| compound | symmetry | case | functional | remark | work function [eV] |
|---|---|---|---|---|---|
| trigonal Ge2Al2Se5 | #164 | free-standing 2D crystal, 2 layers | rVV10 | - | 5.32 |
| MnCo2 | P-3m1 | (0001) surface, 11.9 Å film | LDA | doubtful | 5.25 |
| MnP-type rhodium monogermanide | - | (001) surface plane, 12.9 Å film | PBE | - | 4.55 |
| NbMo | Cmmm | (010) surface, 18.4 Å film | AM05 | - | 4.46 |